DFT results

* titanium cobalt germanide TiCoGe (space group P63/mmc, no. 194): DFT (LDA) N(E) within ~0.2 eV of EF 0.794 states/eV per atom, relative total energy (P-62m phase taken as zero) 41.60 meV atom⁻¹
* Ca2ZnSeO6 (space group R-3, no. 148): DFT (PBEsol) ΔEf -1.92 eV per atom
* YOBr (space group R-3m, no. 166), on the lattice of YOCl: rev-vdW-DF2 effective mass of electrons 1.25 m₀
* PtAgCuAl5 intermetallic (space group P3m1, no. 156): OFR2 mean atomic volume 15.6 Å^3/atom
* MnPtCu2 intermetallic (space group P4/mmm, no. 123), at 10 GPa: DFT (PBEsol) (remark: doubtful) MAE per atom (> 0 for easy axis) -0.305 meV atom⁻¹, magnetocrystalline anisotropy energy density (positive for an easy axis) -3.974 MJ/m³
* tantalum nickel arsenide Ta2NiAs (space group P21/m, no. 11): DFT (r2SCAN) mean atomic volume 15.2 Å^3/atom
* Pd5Ni7 intermetallic (space group Cmmm, no. 65), on the lattice of Co5Ni7: DFT (PBEsol) N(E) within ~0.4 eV of EF 1.348 states/eV per atom, degree of spin polarisation around EF -47.90 %, shear modulus (VRH average) 134.6 GPa, E_VRH 368.0 GPa, maximum local spin moment 0.732 μB, Poisson's ratio (Voigt–Reuss–Hill average) 0.367
* Mo5Cr3 intermetallic (space group Cmmm, no. 65): DFT (PBEsol) N(E) within ~0.2 eV of EF 0.699 states/eV per atom
* TlC4O2F2 (space group P-1, no. 2), -1.5% uniaxial strain along [010]: DFT (PBEsol) (remark: doubtful) harmonic average of the effective mass of holes over crystal directions 2.848 m₀
* C6H11NSe5 (space group P1, no. 1), at 8 GPa: r²SCAN+D3(BJ) effective mass of electrons 1.05 m₀
* Cu3BrI2 (space group Imm2): PET-OMat-S (machine-learned potential) mean atomic volume 26.3 Å^3/atom
* Ag2PdAu9 intermetallic (space group C2/m, no. 12): MACE-MPA-0 (machine-learned potential) ΔEf -0.06 eV per atom
* Sn4GeTe5 (space group I4): DFT (PBEsol) mean atomic volume 30.0 Å^3/atom
* In2Ga2BAs5 (space group Imm2), Imm2 order with 20% unlike pairs: DFT (PBEsol) (remark: doubtful: it relaxed to a cell whose proportions differ from the given one's by over 8%) energy relative to the I-4m2 ordering -2.458 meV atom⁻¹
* CuMoO4 (space group P4/nbm): DFT (r2SCAN) reflectivity at 589 nm 20.90 %, n(589 nm) 2.599, k at 589 nm 0.436, n(193 nm) 2.138
* CO2 (space group P42/mnm, no. 136), at 4 GPa: r²SCAN+D3(BJ) (remark: doubtful: two programs disagree under rev-vdW-DF2) effective mass of electrons 0.79 m₀